First-principles data

At the r²SCAN level, InGa$_{2}$AlO$_{6}$ (space group Cm, no. 8) shows an electronic dielectric constant of 3.65, a lowest optical phonon frequency at Γ of 104 cm^-1 and a highest Γ-point phonon frequency including LO–TO splitting of 793 cm^-1.